DFT results

1. Sr5AgIn4 (P4/mmm): DFT-r2SCAN nearest neighbours (Sr–Ag) 3.44 Å, nearest neighbours (Sr–In) 3.49 Å
2. hexagonal AgBaSb (P-6m2): r2SCAN+rVV10 nearest neighbours (Ag–Sb) 2.79 Å, nearest neighbours (Ba–Sb) 3.61 Å, nearest neighbours (Ba–Ag) 3.62 Å
3. W3MoCr4 (P4/mmm): DFT-r2SCAN nearest neighbours (Mo–Cr) 2.60 Å, nearest neighbours (W–Cr) 2.61 Å
4. orthorhombic Zn5Pt4Ca2 (Fmmm): DFT-r2SCAN nearest neighbours (Pt–Zn) 2.50 Å, nearest neighbours (Ca–Pt) 3.08 Å
5. Zn3Ga2Al3 (Cmcm): DFT-r2SCAN nearest neighbours (Zn–Zn) 2.61 Å, nearest neighbours (Zn–Al) 2.68 Å, nearest neighbours (Ga–Al) 2.72 Å
6. hexagonal PtLa2Se (P63/mmc): r2SCAN+rVV10 nearest neighbours (La–Pt) 2.95 Å, nearest neighbours (La–Se) 3.18 Å
7. Pd6Sn2S (P-62m): DFT-r2SCAN nearest neighbours (Pd–S) 2.52 Å, nearest neighbours (Pd–Sn) 2.67 Å
8. triclinic Cu3TeO3Cl3 (P-1): r2SCAN+U nearest neighbours (O–Te) 1.89 Å, nearest neighbours (Cu–O) 1.93 Å, nearest neighbours (Cu–Cl) 2.28 Å